According to r²SCAN, TiNi4Ir [C2/m] has a cohesive energy with spin-orbit coupling of 5.20 eV/atom.
According to r²SCAN, IrCrZnO6 [P42nm] has a cohesive energy with spin-orbit coupling of 4.53 eV/atom.
According to r²SCAN, MgZrIrAl [F-43m] has a cohesive energy with spin-orbit coupling of 5.04 eV/atom.
At the r²SCAN level, HfCaNa2H8 [I-4] shows a cohesive energy with spin-orbit coupling of 2.84 eV/atom.